{"formula": "a-Si3N4 with an areal density of 4.3 per nm² for NH2 and 4.3 per nm² for NH", "case": "reaction N-H* + Ru(dmpd)2 → N-Ru(dmpd)* + Hdmpd (Ru(dmpd)2 = bis(2,4-dimethylpentadienyl)ruthenium), 1.16 nm² periodic slab model", "xc": "optB88-vdW//r²SCAN+rVV10", "remark": "not checked against measurements; its edge-sharing tetrahedra may be unusually reactive; one patch of a glass that a learned potential made; the slab has a lower form", "overall energy change from isolated reactants to isolated products (with annealing of the surface) [eV]": 0.50}
{"formula": "pristine (100) surface of TiN", "case": "reaction [CH3O]* + Mo(CO)6 → [CH3O]Mo(CO)5* + CO at a full inhibitor layer of trimethoxy(propyl)silane (bound by Si(nPr)(OMe)3 → SiC5H13O2* + CH3O*; 1.7 per nm²), less one molecule per cell,, 1.78 nm² periodic slab model", "xc": "optB88-vdW//r²SCAN+rVV10", "remark": "not checked against measurements; other bonds change too", "ΔEr for forming the adsorbed products from the non-interacting reactants [eV]": -1.40, "reaction energy between isolated reactants and isolated products [eV]": -0.32}
{"formula": "Cu2O(100) with 5.6 bridging OH per nm² (a model of copper's native oxide), carrying the product of Ru(C6H6)(chd) → C12H13Ru* + H* (by C-H scission, and then H2O leaves to the gas, taking the surface's OH with it)", "case": "reaction Ru(chd)(C6H5)* + H2 → RuH(C6H5)(chd·H)*, 1.43 nm² periodic slab model", "xc": "r²SCAN+rVV10", "remark": "not checked against measurements; the precursor's own reaction is doubtful", "energy of the adsorbed products relative to the separated reactants, with surface annealing [eV]": -0.38}
{"formula": "bare Ru(0001) surface", "case": "reaction Ru(tmm)(CO)3 → Ru(tmm)(CO)2* + CO* (Ru(tmm)(CO)3 = tricarbonyl(trimethylenemethane)ruthenium) at a full inhibitor layer of acetone (bound by acetone → C3H5O* + ½ H2; 4.4 per nm²), 1.57 nm² periodic slab model", "xc": "r²SCAN+rVV10", "remark": "not checked against measurements; the inhibitors move aside, over an unknown barrier", "ΔEr for forming the adsorbed products from the non-interacting reactants [eV]": -2.25}
{"formula": "distorted cubic TaN(100), bare", "case": "reaction MoOF4 → MoF4* + O*, 1.54 nm² periodic slab model", "xc": "rev-vdW-DF2//r²SCAN+rVV10", "remark": "not checked against measurements; a structure isn't fully relaxed; its electronic state is in doubt; other bonds change too; the ideal slab's distortion is peculiar to this cell", "ΔEr for forming the adsorbed products from the non-interacting reactants [eV]": -5.90}
{"formula": "amorphous MoO3 with 4.1 OH per nm² (a model of molybdenum's native oxide)", "case": "reaction O-H* + Hf(MeCp)2Me2 → O-Hf(MeCp)2Me* + CH4 (Hf(MeCp)2Me2 = dimethylbis(methylcyclopentadienyl)hafnium), 1.46 nm² cell", "xc": "HSE06-D3(BJ)//r²SCAN+rVV10", "remark": "not checked against measurements; one patch of a glass that a learned potential made", "reaction energy between isolated reactants and isolated products [eV]": -2.68}
{"formula": "aminated m-HfO2(001) with 3.8 bridging NH2/nm² and 3.8 bridging OH/nm²", "case": "reaction O-H* + Hf(NMe2)4 → O-Hf(NMe2)3* + HNMe2 (Hf(NMe2)4 = tetrakis(dimethylamido)hafnium), 1.06 nm² periodic slab model", "xc": "ωB97M-V//r²SCAN+rVV10", "remark": "not checked against measurements; the slab has a lower form", "ΔEr for forming the adsorbed products from the non-interacting reactants [eV]": -1.70, "reaction energy between isolated reactants and isolated products [eV]": -1.39, "overall energy change from isolated reactants to isolated products (with annealing of the surface) [eV]": -2.36, "energy of desorption of the volatile product [eV]": 0.31}
{"formula": "bare Mo(110)", "case": "reaction Ru(acac)2(CO)2 → C12H13O6Ru* + H* (by C-H scission; Ru(acac)2(CO)2 = bis(acetylacetonato)dicarbonylruthenium), 1.54 nm² cell", "xc": "RPBE//r²SCAN+rVV10", "remark": "not checked against measurements", "energy of the adsorbed products relative to the separated reactants, with surface annealing [eV]": -1.94}
{"formula": "non-crystalline RuO2 skin on Ru(0001) carrying 3.8 OH groups per nm² (native oxide of ruthenium, modelled)", "case": "reaction Ru(tmm)(CO)3 → Ru(tmm)(CO)2* + CO (Ru(tmm)(CO)3 = tricarbonyl(trimethylenemethane)ruthenium) at a full inhibitor layer of acetylacetone (enol) (bound by Hacac + OH* → C5H7O2* + H2O; 2.5 per nm²), less one molecule per cell,, 1.57 nm² periodic slab model", "xc": "r²SCAN+rVV10", "remark": "not checked against measurements; one patch of a glass that a learned potential made; other bonds change too", "reaction energy between isolated reactants and isolated products [eV]": 0.22}
{"formula": "hydroxylated monoclinic ZrO2(-111), with 4.5 bridging OH per nm²", "case": "reaction MoO2(acac)2 → MoO2(acac)* + acac* (MoO2(acac)2 = bis(acetylacetonato)dioxomolybdenum), 1.33 nm² cell", "xc": "HSE06-D3(BJ)//r²SCAN+rVV10", "remark": "not checked against measurements; other bonds change too", "energy of the adsorbed products relative to the separated reactants, with surface annealing [eV]": -3.51}
{"formula": "bare Co(0001) surface", "case": "reaction Ru(EtCp)2 → C14H17Ru* + H* (by C-H scission; Ru(EtCp)2 = bis(ethylcyclopentadienyl)ruthenium) at a full inhibitor layer of trimethoxy(propyl)silane (bound by Si(nPr)(OMe)3 → SiC6H15O3* + ½ H2; 1.4 per nm²), 1.47 nm² periodic slab model", "xc": "rev-vdW-DF2//r²SCAN+rVV10", "remark": "not checked against measurements; the inhibitors move aside, over an unknown barrier", "ΔEr for forming the adsorbed products from the non-interacting reactants [eV]": -0.45}
{"formula": "OH-terminated hexagonal La2O3(0001) at a coverage of 10.0 OH nm⁻²", "case": "reaction [C6H6N]* + HfCl4 → Cl* + [C6H6N]HfCl3 at a full inhibitor layer of aniline (bound by aniline + OH* → C6H6N* + H2O; 3.3 per nm²), less one molecule per cell,, 1.20 nm² periodic slab model", "xc": "rev-vdW-DF2//r²SCAN+rVV10", "remark": "not checked against measurements; the slab has a lower form; the surface has many forms, and lower ones may exist", "reaction energy between isolated reactants and isolated products [eV]": -0.44}
{"formula": "bare Cu(110) surface", "case": "reaction MoO2Cl2 → MoO2Cl* + Cl* at a full inhibitor layer of aniline (bound by aniline → C6H6N* + ½ H2; 3.7 per nm²), 1.08 nm² periodic slab model", "xc": "r²SCAN+rVV10", "remark": "not checked against measurements; includes a rearrangement of the surface; the inhibitors move aside, over an unknown barrier", "ΔEr for forming the adsorbed products from the non-interacting reactants [eV]": -2.14}
{"formula": "amorphous SiO2 surface with an OH density of 4.1 nm⁻²", "case": "reaction AlH3(NMe3) → AlH3* + NMe3 (AlH3(NMe3) = trihydrido(trimethylamine)aluminium) at a full inhibitor layer of (dimethylamino)trimethylsilane (bound by SiMe3(NMe2) + H* → SiC3H9* + C2H7N; 2.8 per nm²), 1.45 nm² periodic slab model", "xc": "optB88-vdW//r²SCAN+rVV10", "remark": "not checked against measurements; one patch of a glass that a learned potential made; the slab has a lower form", "reaction energy between isolated reactants and isolated products [eV]": 0.55}
{"formula": "bare Pt(111)", "case": "reaction HfCp(NMe2)3 → Hf(NMe2)3* + C5H5* (HfCp(NMe2)3 = (cyclopentadienyl)tris(dimethylamido)hafnium), 1.07 nm² cell", "xc": "RPBE//r²SCAN+rVV10", "remark": "not checked against measurements; its electronic state is in doubt", "energy of the adsorbed products relative to the separated reactants, with surface annealing [eV]": 0.00}
{"formula": "amorphous WO3, OH coverage 4.1 nm⁻² (native WOx model)", "case": "reaction O-H* + MoCl5 → O-MoCl4* + HCl at a full inhibitor layer of 3-hexyne (bound by hexyne + H* → C6H11*; 2.7 per nm²), less one molecule per cell,, 1.46 nm² periodic slab model", "xc": "optB88-vdW//r²SCAN+rVV10", "remark": "not checked against measurements; one patch of a glass that a learned potential made", "reaction energy between isolated reactants and isolated products [eV]": 0.24}
{"formula": "Si(100)-(2×1), with one NH2 and one H on each dimer, and every NH2 on the same side of the row", "case": "reaction Si-H* + MoCl5 → Si-Cl* + MoHCl4 at a full inhibitor layer of butanethiol (bound by BuSH + NH2* → C4H9S* + NH3; 3.4 per nm²), 1.18 nm² cell", "xc": "HSE06-D3(BJ)//r²SCAN+rVV10", "remark": "not checked against measurements", "ΔEr for forming the adsorbed products from the non-interacting reactants [eV]": -0.91, "reaction energy between isolated reactants and isolated products [eV]": 0.24}
{"formula": "OH/4H-SiC(0001) (one OH on every first-layer Si)", "case": "reaction Ru(PhEt)(Et-chd) → Ru(PhEt)* + Et-chd (with further changes of bonds; Ru(PhEt)(Et-chd) = (1-ethyl-1,4-cyclohexadiene)(ethylbenzene)ruthenium), 0.98 nm² periodic slab model", "xc": "optB88-vdW//r²SCAN+rVV10", "remark": "not checked against measurements; on the hexagonally stacked one of this polytype's two terraces; other bonds change too", "reaction energy between isolated reactants and isolated products [eV]": 1.59}
{"formula": "AlN(0001), with NH2 on three in four of the top Al atoms and NH3 on the rest, carrying the product of Mo(PhEt)2 → Mo(PhEt)* + PhEt", "case": "reaction Mo(PhEt)* + H2 → MoH(PhEt·H)*, 1.00 nm² periodic slab model", "xc": "optB88-vdW//r²SCAN+rVV10", "remark": "not checked against measurements; its electronic state is in doubt; the path runs on past a lower product; the polar slab has an unscreened field; the precursor's own reaction is doubtful; the reference surface relaxed to a lower form", "ΔEr for forming the adsorbed products from the non-interacting reactants [eV]": 0.67}
{"formula": "bare W(110) surface", "case": "reaction Mo(CO)6 → Mo(CO)5* + CO* at a full inhibitor layer of trimethoxy(phenyl)silane (bound by SiPh(OMe)3 → SiC9H13O3* + ½ H2; 1.3 per nm²), less one molecule per cell,, 1.48 nm² periodic slab model", "xc": "rev-vdW-DF2//r²SCAN+rVV10", "remark": "not checked against measurements", "ΔEr for forming the adsorbed products from the non-interacting reactants [eV]": -4.90}
{"formula": "Si0.5Ge0.5(100)(2×1) at 1 ML H coverage (one H on each dimer atom)", "case": "reaction Si-H* + MoO2Cl2 → Si-Cl* + MoHO2Cl, 1.22 nm² periodic slab model", "xc": "optB88-vdW//r²SCAN+rVV10", "remark": "not checked against measurements; one random arrangement of the alloy", "ΔEr for forming the adsorbed products from the non-interacting reactants [eV]": -0.04, "reaction energy between isolated reactants and isolated products [eV]": 0.47, "energy of desorption of the volatile product [eV]": 0.51}
{"formula": "pristine (100) surface of TiC", "case": "reaction Hf(NMe2)4 → C8H23HfN4* + H* (by C-H scission; Hf(NMe2)4 = tetrakis(dimethylamido)hafnium), 1.21 nm² periodic slab model", "xc": "optB88-vdW//r²SCAN+rVV10", "remark": "not checked against measurements", "ΔEr for forming the adsorbed products from the non-interacting reactants [eV]": -1.81}
{"formula": "wurtzite CoO(0001) with 5.7 bridging OH per nm² (a model of native cobalt oxide)", "case": "reaction O-H* + Mo(PhEt)2 → O-Mo(PhEt)(PhEt·H)* (Mo(PhEt)2 = bis(ethylbenzene)molybdenum), 1.40 nm² periodic slab model", "xc": "optB88-vdW//r²SCAN+rVV10", "remark": "not checked against measurements; this method nearly closes the oxide's gap", "ΔEr for forming the adsorbed products from the non-interacting reactants [eV]": -0.30}